DFT results

With HSE06 hybrid DFT, we obtain for B on N's site in BN (space group F-43m) (charge 0, spin 1, about Cs symmetry, nucleus: B with 4 N at 1.56 to 1.57 Å, 3.97 Å from the atom with the most spin, mean of 4 alike) (remark: the ground state is unsure; in a test radical the isotropic part was over 25% off the all-electron value) a smallest-magnitude principal value of the ¹¹B hyperfine tensor of 3.52 MHz, a principal ¹¹B hyperfine coupling constant with the second-largest absolute value of 3.67 MHz, a largest-magnitude principal value of the ¹¹B hyperfine tensor of 6.85 MHz and a core-polarization contribution to the ¹¹B isotropic hyperfine coupling constant of -0.74 MHz.
With PBEsol on HSE06 geometries, we obtain for the Al vacancy neighboring Y replacing Al in corundum (Al2O3) (charge 0, spin 1/2, about C1 symmetry, nucleus: O with 3 Al at 1.87 to 1.98 Å, with the most spin) (remark: a lower, rearranged state exists) a ¹⁷O isotropic hyperfine coupling constant of -26.2 MHz, an anisotropic part b of the ¹⁷O hyperfine interaction (A∥ = a_iso + 2b) of -86.4 MHz, an eQV_zz/h at the ¹⁷O nucleus of -7.84 MHz and an atomic spin population (Voronoi partitioning) of 0.563 electrons.
With DD-RSH-CAM, we obtain for Al on Ge's site in rutile GeO2 (space group P42/mnm) a displacement of Al from the lattice site in charge state +1 of 0.20 Å.
Calculations on Co(EtCp)2 adsorbed on Si-terminated CoSi2(111) precovered with 2.7 N(CH3)2 per nm² (supercell area of 1.49 nm²) with r²SCAN+rVV10//rev-vdW-DF2 (remark: the same calculation in rev-vdW-DF2 missed its lab check on clean surfaces; includes a transfer of charge that depends on the cell, and is probably overstated) yield an E_ads − E_ads(clean surface), positive if weaker of 0.49 eV.
With rev-vdW-DF2, we obtain for an ordered monolayer of the alcohol C12H26O (R-OH → RO* + H*, R = dodecyl, H* on a surface anion) on bare tetragonal SrTiO3(001), SrO-ended (surface density 3.3 molecules per nm², 1 in each cell) (remark: this kind of calculation missed its lab check) a coating thickness t (highest atom of the surface before coating to highest atom of the monolayer, H ignored) of 10.5 Å.
Calculations on Sn on Al's site in zinc-blende AlAs (space group F-43m) (in its lowest form at each charge) with r2SCAN meta-GGA (remark: not checked against measurements) yield a relaxation volume of the defect with charge +1, electron chemical potential at the VBM of 9.9 Å³, a relaxation volume at charge +1, Fermi level at the bottom of the conduction band of 6.8 Å³, a ∂E^f/∂ε_biax, (001) plane, tensile ε > 0, q = +1, EF = VBM of -49 meV/% and a rate of change of formation energy with axial tensile strain, stress applied along [110] only, charge +1, electron chemical potential at the valence band maximum of -24 meV/%.
Calculations on N2O* → NO* + N* on Mo(110) precovered with 8.9 Cl/nm² (supercell area of 1.12 nm²) with rev-vdW-DF2 (remark: the layer rearranges into a higher form than its reference, and a lower one may exist) yield a N···N distance in the TS, breaking bond of 1.85 Å, a modulus of the imaginary harmonic frequency of the transition structure on a rigid slab of 245 cm^-1, a q_ads(TS), net Bader charge of -1.38 e and a zero-point energy contribution to the forward activation barrier of -0.05 eV.
With harmonic transition-state theory on optB88-vdW//rev-vdW-DF2, we obtain for the reaction SiF2I2* → SiF2I* + I* on Si/Ti-terminated Ti5Si3(0001) (remark: the same calculation in rev-vdW-DF2 missed its lab check on barriers; the program warned about an electronic state; it probably has a faster way to split) a base-10 logarithm of the per-site reverse rate constant in s⁻¹ at 300 °C and unit coverages of -4.5 and a reactive sticking coefficient at 300 °C (log10) of 0.0.
Calculations on an O atom (bonded to 3 In and 2 Ga; 2.93 Å from the defect) at interstitial H (charge +1; as a hydroxyl; nearest metals Ga at 2.6 Å, In at 2.7 Å, In at 2.8 Å, In at 2.8 Å and Ga at 3.1 Å) in amorphous InGaO_x (In/Ga = 2/1) with r2SCAN meta-GGA (remark: such values missed their lab check; a learned potential made the glass) yield a ¹⁷O quadrupole coupling C_Q (eQV_zz/h) of -2.26 MHz and a quadrupole asymmetry parameter η of 0.61.
Calculations on Li diffusing by the vacancy mechanism in AlOs (space group Pm-3m) (substituting for Os, as a complex with a vacant Os site) with optB86b-vdW on r²SCAN geometries (remark: not checked against measurements; an upper bound; activation energies built on it missed their lab check) yield a 3D migration barrier of 2.83 eV and an E_saddle,max (solute hops) − E_min (solute–vacancy pair) of 1.19 eV.
With DFT (PBEsol), we obtain for the band of the wag of CH2 bonded to C and Si (mixed with the bend of NH bonded to two Si; one mode per cell) at the reacting site after the step N-H* + Si(nPr)(OMe)3 → N-Si(nPr)(OMe)2* + MeOH on NH2/NH-terminated β-Si3N4(0001) (6.0 NH2 nm⁻², 6.0 NH nm⁻²) (1.5 nm² surface cell) (remark: not checked against measurements; the product may have lower forms; rough, from few k-points) an absolute IR intensity A per cell (E ∥ surface, both directions summed) of 62 km/mol.
With PW6B95-D3(BJ)//ωB97X-D3(BJ), we obtain for the product complex of the gas-phase ligand exchange V(N(CH3)2)4 + AlCl3 → V(N(CH3)2)3Cl + Al(N(CH3)2)Cl2 (doublet) (remark: not checked against measurements) a H(298 K) − ΣH(free reactants, 298 K) of -191.8 kJ mol⁻¹.
Calculations on an O atom (neighbours In at 2.06 Å (which has 5 O), In at 2.14 Å (5 O), In at 2.14 Å (5 O)) in amorphous InGaO_x (In/Ga = 3/1) (no defects, quench #8) with r2SCAN meta-GGA (remark: not checked against measurements; a learned potential made the glass) yield an initial-state chemical shift of the O 1s binding energy from its mean in the defect-free film of -0.27 eV.
With r2SCAN meta-GGA, we obtain for an O atom (bonded to 2 Ga and 1 Zn; 3.01 Å from the defect) at an O vacancy (charge +2; the missing O was bonded to 1 In, 1 Ga and 2 Zn; nearest metals Zn at 1.9 Å, Ga at 2.0 Å, Zn at 2.4 Å, In at 2.5 Å and Ga at 3.2 Å) in amorphous InGaZnO4 (remark: not checked against measurements; a learned potential made the glass; without the cell's charged background, about 0.2 eV higher per unit of positive charge; with the core hole its sign may differ) an initial-state chemical shift of the O 1s binding energy from its mean in the defect-free film of 0.20 eV and an initial-state O 1s core-level shift (CLS) from the same atom's binding energy in the pristine structure of 0.25 eV.
With rev-vdW-DF2, we obtain for an ordered monolayer of the thiol C6HF5S (R-SH → RS* + H*, R = pentafluorophenyl, H* on a surface anion) on bare monoclinic HfO2(001) (3.79 molecules per nm², 2 per cell) (remark: not checked against measurements; the surface may rebuild to a lower form) a SAM formation energy per molecule vs the unfunctionalized surface and gas-phase precursor (negative if exothermic) of -1.71 eV and a reaction energy per unit area relative to the uncoated surface and gas-phase molecules (negative = favorable) of -6.5 eV/nm².
With r2SCAN meta-GGA, we obtain for B on Ge's site next to interstitial O in zinc-blende SiGe (space group F-43m) (an ordered alloy, charge -1, Cs symmetry, local vibrational mode: the 2nd highest of 11) a harmonic frequency ω of 762 cm^-1, a harmonic vibrational frequency (64-site supercell, single k-point) of 765 cm^-1, a ¹⁸O-labelled mode wavenumber in the harmonic approximation (label replacing the ¹⁶O of the defect) of 760 cm^-1, a harmonic LVM frequency for ¹⁰B instead of ¹¹B at the defect B site of 784 cm^-1 and a harmonic vibrational frequency with silicon-30 substituted for silicon-28 at a site 1.59 Å from the defect's oxygen atom of 753 cm^-1.
With LDA on rescaled PBEsol geometries, we obtain for the step along [1-210] (that of faces tilted towards (10-10)) on the (10-11) surface of Co (space group P63/mmc) (vicinal surface: (30-32), unreconstructed, step height: one layer, terrace width: 12.5 Å, terrace termination: short d12, edge termination: 2nd lowest PBEsol energy, min. CN: 6 (Co)) (remark: the same calculation in r2SCAN+rVV10 missed its lab check; depends on the convention for the terraces' area, here their perpendicular projection) a step energy per repeat unit along the edge of 548 meV and a formation energy per unit length of step edge of 225.6 meV/Å.
Calculations on the dissociation of [Au(C2HO4)(H2O)3]²⁺ into [Au(C2O4)(H2O)2]⁺, H2O and H⁺ in water (ligand, in any protonation state: oxalate) with ωB97M-V/SMD//B3LYP-D4 with no outer waters and a literature proton hydration energy (remark: this method missed its lab check; the method's mean absolute error on like measurements is 4.1 log units) yield a pKa value at 25 °C of -21.1 and a standard free energy of reaction (ΔG°_r, 25 °C) of -120.5 kJ mol⁻¹.
With PBEsol ΔSCF on r²SCAN+rVV10 geometries, we obtain for a Si atom (bonded to 3 C and N) of intact adsorbed SiMe3(NMe2) on F/AlN(0001) at θ = 0.75 F per surface Al (1.00 nm⁻² coverage) (remark: its lab check passed, but had no case like this; the slab has an unscreened polarization field; the slab's own field lowers the top's lines by roughly 0.55 eV against the substrate's; a bond of the surface opens) a Si 2p3/2 binding energy (referenced to the vacuum level of the adsorbate-free surface, calibrated to one measured line) of 106.84 eV.
Calculations on Zn replacing Ga neighboring Hf replacing Ga in beta-Ga2O3 (charge +1, spin 1/2, on the Ga site with 4 O at a mean 1.84 Å and the Ga site with 6 O at a mean 2.00 Å, about C1 symmetry, nucleus: Ga with 6 O at 1.92 to 2.06 Å, 2.02 Å from the atom with the most spin) with PBEsol on HSE06 geometries yield an atomic spin population (Voronoi partitioning) of -0.004 electrons.
With r²SCAN+rVV10, we obtain for the reaction Si4H10(g) → Si2H5* + Si2H5* (dissociative adsorption; Si2H5 goes to the Si rest atom and Si2H5 to the Si adatom) at an adatom and the nearest rest atom (bare Si and bare Si) on clean Si(111)-(2×2) with adatoms (1.54 nm² supercell) a newly formed Si–Si bond length in the product (shorter of two) of 2.35 Å and a Si–Si interatomic distance in the product geometry, longer of the two new bonds of 2.35 Å.
Calculations on N on O's site with added H near the interface of amorphous HfO2 on amorphous In2O3 (2.3 Å into the amorphous In2O3 from interface 1) with TASK (remark: one site in one model; the glass itself may hold the carrier; the passivant doesn't stay bonded at the defect; includes a wider rearrangement of the stack; its depth differs with its charge; the same calculation in HSE06 missed its lab check) yield a (+6/0) charge transition level above the VBM of amorphous In2O3 of 1.04 eV.
Calculations on the reaction 1/2 I2(g) → I(surface) on I adsorbed on clean Ir(100), coverage 10.2 nm⁻² (1.18 nm² supercell) with r²SCAN+rVV10 (remark: this method missed its lab check; a rebuilt layer, which a real surface needn't reach) yield an average reaction energy from zero to this coverage of -1.54 eV and an average reaction energy from 6.8 per nm² to this coverage of -0.35 eV.
Calculations on the ligand transfer F* + SiCl3(CH3) → Cl* + SiFCl2(CH3), which hands Cl to a top Al atom (originally bonded to 4 F and 2 O) on amorphous-phase AlOF (1.39 nm² supercell) with HSE06-D3(BJ)//r²SCAN+rVV10 (remark: r2SCAN+rVV10 missed its lab check on barriers; one site of one small amorphous model; the barrier may be largely the molecule's release from another site; the starting site has a lower form) yield a forward activation barrier starting from the adsorbed reactant of 1.18 eV, a transition state energy with respect to the separated reactants of 0.41 eV, a reverse activation barrier relative to the adsorbed products of 1.50 eV and an effective activation energy Ea,eff (largest uphill climb from any state to a later one, desorption included) of 1.18 eV.
With RPBE + harmonic transition-state theory on rescaled rev-vdW-DF2 geometries and vibrations, we obtain for outward diffusion of N at the Al/Ru-terminated RuAl(110) surface (the most weakly bound atom of an adsorbed layer of 5.3 N atoms/nm² (4 per cell), with the others left on the surface, from its most stable site up to 2.15 Å deep to that on the surface) (remark: not checked against measurements) a rate constant at 200 °C expressed as log₁₀(k/s⁻¹) of 10.1, a rate constant at 300 °C expressed as log₁₀(k/s⁻¹) of 10.6 and a rate constant at 400 °C expressed as log₁₀(k/s⁻¹) of 10.9.
Calculations on one Cd atom on a free-standing pristine PtS2 monolayer with the octahedral 1T structure (at the energy maximum along the penetration reaction coordinate) with r²SCAN+rVV10 (remark: the highest hop lies on one face, not in the crossing) yield a deformation energy, E_def, of the 2D sheet of 5.65 eV.
With transition-state theory with Eckart tunneling on PW6B95-D3(BJ)//ωB97X-D3(BJ), we obtain for the gas-phase reaction Hf(CH3O)3Cp + SiH3NHSiH3 → Hf(N(SiH3)2)(CH3O)2Cp + CH3OH (second reactant: a molecular model of an imide bridge; surface modeled: silicon nitride) (remark: not checked against measurements) a log10 k_HPL at 100 °C (k in cm³/molecule/s) of -20.8, a log10 k_HPL at 200 °C (k in cm³/molecule/s) of -19.8, a log10 k_HPL at 300 °C (k in cm³/molecule/s) of -19.2 and a log10 k_HPL at 400 °C (k in cm³/molecule/s) of -18.6.
With ωB97M-V//ωB97X-D3(BJ), we obtain for the gas-phase dissociation CrCp(CO)(NO)⁻ → CrCp(NO)⁻ + CO (remark: not checked against measurements; spin-contaminated) a ΔE of dissociation at 0 K of 0.82 eV.
Calculations on a bilayer of BiTeBr (Te-Bi-Br from the bottom) in AbC AbC stacking (stacking sequence read from the bottom up, capital letters denote anions) with optB86b-vdW (remark: not checked against measurements) yield a VBM relative to the vacuum level above of -6.628 eV and a conduction band edge with respect to the vacuum level above the slab of -5.634 eV.
With r2SCAN meta-GGA, we obtain for Zn replacing Ga neighboring Te replacing Sb in cubic GaSb (ground-state structure at each charge state q) (remark: not checked against measurements) an algebraically smallest eigenvalue of Pij, the elastic dipole tensor, in the 0 charge state (positive if the crystal expands) of 0.2 eV, an intermediate eigenvalue of the elastic dipole tensor in charge state 0 (positive for lattice expansion) of 0.5 eV and an elastic dipole tensor, max. principal value (q = 0, > 0 for expansion) of 0.5 eV.
With r²SCAN-D4/SMD//B3LYP-D4, we obtain for the wet-etch step in which aqueous HF2⁻ and NH4⁺ together break the Si-O bond of the SiO2 model Si(OSiH3)(OH)F-OSiH3 (3 additional explicit water molecules, 1 M preassociated etchant, associative pathway) (remark: this method missed its lab check; in ωB97M-V/SMD it lies below a neighboring minimum, so is no barrier from that side) a Gibbs free energy of the first transition state (Si-F bond formation) relative to the separated reactants at 25 °C of 23.2 kJ mol⁻¹.
With rev-vdW-DF2, we obtain for the dissociation of adsorbed CH2 into adsorbed CH and H on Al(CH3)-precovered Al/Rh-terminated RhAl(110) (5.9 Al(CH3)/nm²) (supercell area of 1.01 nm²) (remark: not checked against measurements; an adsorbed state may be short-lived) an energy of reaction with all species adsorbed separately of 0.57 eV.